DFT results

SevenNet-0 (machine-learned potential) predicts that Fe2PtPd(110) surface (Pmmm, #47) (8.7 Å thin film) has a surface energy σ of 1.2 J m-2.
r2SCAN meta-GGA predicts that the neutral Ge vacancy (next to 1 Se and 5 Te) in Sn4Ge2Se3Te3 (Pm, #6) (24-atom supercell) has an average outward movement of the atoms coordinating the defect site of 0.026 Å and a maximum change in position of a host atom of 0.366 Å.
In the lab, Nb2O5 (phase not stated) shows an ionisation energy of 7.79 eV. r2SCAN meta-GGA gives the (010) surface of Nb2O5 (Pmmn) (6.4 Å film) an ionisation energy of 6.1 eV.
DFT-LDA gives an ultrathin sheet of WSeTe (P63mc, #186) (1 ML) a theoretical min. direct gap of 1.407 eV.
DFT-LDA gives the (10-10) surface of PdSe (P63/mmc) (9.9 Å film) a work function Φ of 5.4 eV.
rev-vdW-DF2 predicts that an As-on-Se substitution in ordered W0.5Mo0.5SeTe (P-6m2, #187) (site fraction 1/8) has a substitution energy of 1.2 eV.
r2SCAN meta-GGA predicts that a neutral Cr vacancy in CrB (Cmcm) (24-atom cell, Cr-rich) has a formation enthalpy of 2.3 eV.
PBE+D3(BJ) gives a Zn-on-In substitution in ordered In0.25Ga0.75Te (P3m1, #156) (site fraction 1/4) a substitution energy of 0.4 eV.
DFT (PBEsol) gives a Bi-on-Ti substitution in Sr3ZrTi2O9 (P-3, #147) (site fraction 1/6) a cell parameter a of 5.670 Å, a c lattice constant of 6.954 Å, a ⟨dNN⟩ (dopant site, 6-fold coordination) of 2.170 Å and a per-atom volume change ΔV/V0 of 3.451 %.
DFT (PBE) gives HfWV2O8 (Pmmm, #47) (remark: doubtful: it includes the strain energy of another functional's geometry) a formation energy of -2.4 eV per atom.
DFT (PBEsol) predicts that a Ti-on-Bi substitution in a sheet of BiSbSe3 (site fraction 1/4) has a substitution energy of -1.5 eV.
PBE+D3(BJ) predicts that an ultrathin sheet of MoSeTe (P-3m1, #164) (2L) has a theoretical E_gap of 0.6 eV.
SevenNet-l3i5 (machine-learned potential) predicts that Al10InGaN12 (C2/m) has a formation energy of -1.0 eV per atom.
DFT (PBEsol) gives a (001)-oriented slab of MnO (approx. thickness 11 Å, Cu instead of the outermost Mn) a magnetic moment per atom of 1.3 μB per atom.
HSE06@PBE predicts that a neutral O vacancy (site 5 of 5) in La4Y2O9 (P-1) (30-atom cell) has a theoretical widest gap in the density of states around EF of 3.688 eV and a theoretical HOMO-LUMO gap of 1.502 eV.
DFT (PBE) predicts that neutral Ag on the Al site in Al3Ag (Pm-3m, #221) (supercell size: 32 atoms, chemical potential limit: Al-rich) has a formation enthalpy of -0.5 eV.
DFT (PBEsol) predicts that SnOS(001) surface (P213, #198) (8.6 Å thin film) has an ionisation energy of 6.0 eV.
In experiments on MgF2 (P42/mnm), the band gap is 12.2 eV. PW91 gives rutile MgF2 (P42/mnm, #136) a theoretical E_gap of 7.3 eV.
PBE+D3(BJ) gives a sheet of InGaSe2 (R3m) (3 layers) (remark: doubtful) an ionisation energy of 5.1 eV.
MACE-MPA-0 (machine-learned potential) predicts that the neutral Cu vacancy (site 2 of 3) in SnCuO2 (Pm, #6) (24-atom simulation cell, with respect to the elemental phases) has a formation enthalpy of 1.2 eV.
DFT (PBE) gives a Mg-on-Na substitution (site 2 of 2) in Na2BiSbO6 (R3, #146) (site fraction 1/8) a cell parameter a of 5.555 Å, a c lattice constant of 15.74 Å, a ⟨dNN⟩ (dopant site, 6-fold coordination) of 2.318 Å and a per-atom volume change ΔV/V0 of -2.369 %.
r2SCAN meta-GGA gives a neutral H interstitial in Ba2LaCu2TaO8 (P4/mmm) (28-atom cell) a D(E) averaged from about 0.4 eV below to about 0.4 eV above EF of 0.162 states/eV per atom.
r2SCAN meta-GGA predicts that D023 TiAl3(100) surface (7.8 Å thin film) has a D(E) averaged from about 0.2 eV below to about 0.2 eV above EF of 0.572 states/eV per atom.
DFT (PBEsol) gives zinc-blende ScN(110) surface (5.1 Å thin film) an ionisation energy of 3.5 eV.